Calculated properties

With DFT (r2SCAN), we obtain for a (101) slab of KAl3O5 [P2_12_12_1] a surface energy of 1.14 J/m². With r2SCAN+rVV10, we obtain for a (111) slab of Cs3SbO [P-4m2] (remark: may be polar) a surface energy of 0.25 J/m². Calculations on a (112) slab of Cs2CaSiO4 [I-4] with DFT (r2SCAN) yield a surface energy of 0.68 J/m². With r2SCAN+rVV10, we obtain for a (111) slab of Nb3S4 [Pnnm] a surface energy of 1.46 J/m².